DFT results

PET-OMat-S (machine-learned potential) predicts that triclinic ZnHg4S4Se (space group P1, #1) (remark: without LO-TO splitting) has a highest phonon wavenumber at q = 0 (without LO–TO splitting) of 274 cm-1.
PET-OMat-S (machine-learned potential) predicts that monoclinic Ti4Rh4As3P (space group Pm, #6) (remark: without LO-TO splitting) has a highest phonon wavenumber at q = 0 (without LO–TO splitting) of 379 cm-1.
HSE06 predicts that tetragonal Mg3LaSc2 (space group P4/mmm, #123) (remark: without LO-TO splitting) has a highest phonon wavenumber at q = 0 (without LO–TO splitting) of 266 cm-1.
PBEsol predicts that Ru7Pb3 (space group C2/m) (remark: without LO-TO splitting) has a highest phonon wavenumber at q = 0 (without LO–TO splitting) of 237 cm-1.
PET-MAD-S 1.6 (machine-learned potential) predicts that triclinic CuAgCdPbSe2Te2 (space group P1, #1) (remark: without LO-TO splitting) has a highest phonon wavenumber at q = 0 (without LO–TO splitting) of 196 cm-1.
PBEsol gives orthorhombic B2NP (space group Pmn21, #31) (remark: without LO-TO splitting) a highest phonon wavenumber at q = 0 (without LO–TO splitting) of 996 cm-1.
PBEsol predicts that orthorhombic CaScAgTe3 (space group Cmcm, #63) (remark: without LO-TO splitting) has a highest phonon wavenumber at q = 0 (without LO–TO splitting) of 223 cm-1.
SevenNet-0 (machine-learned potential) predicts that Mg2TaN3 (space group C2/m) (remark: without LO-TO splitting) has a highest phonon wavenumber at q = 0 (without LO–TO splitting) of 629 cm-1.
HSE06+D3(BJ) gives tetragonal Zr3Se2 (space group I4/mmm, #139) (remark: without LO-TO splitting) a highest phonon wavenumber at q = 0 (without LO–TO splitting) of 265 cm-1.
PBEsol gives tetragonal BaSnCl4 (space group P4/mmm, #123) (remark: without LO-TO splitting) a highest phonon wavenumber at q = 0 (without LO–TO splitting) of 205 cm-1.
PET-OMat-S (machine-learned potential) predicts that orthorhombic WMoRuNi (space group Pmm2, #25) (remark: without LO-TO splitting) has a highest phonon wavenumber at q = 0 (without LO–TO splitting) of 222 cm-1.
PET-OMAD-S (machine-learned potential) predicts that B2 RuGa (+1.5% (001) biaxial strain) (remark: without LO-TO splitting) has a highest phonon wavenumber at q = 0 (without LO–TO splitting) of 216 cm-1.
r2SCAN+D3(BJ) predicts that triclinic C34H42N6NiS4 (space group P-1, #2) (P = 2 GPa) (remark: without LO-TO splitting) has a highest phonon wavenumber at q = 0 (without LO–TO splitting) of 3244 cm-1.
PET-OMat-S (machine-learned potential) gives Cr5Re2 (space group I4/mmm) (remark: without LO-TO splitting) a highest phonon wavenumber at q = 0 (without LO–TO splitting) of 313 cm-1.
PET-OMat-S (machine-learned potential) predicts that orthorhombic ZnHg2S2Se (space group Cmc21, #36) (remark: without LO-TO splitting) has a highest phonon wavenumber at q = 0 (without LO–TO splitting) of 285 cm-1.
r2SCAN+D3(BJ) predicts that monoclinic Cs6H4ClF (space group C2/m, #12) (remark: without LO-TO splitting) has a highest phonon wavenumber at q = 0 (without LO–TO splitting) of 710 cm-1.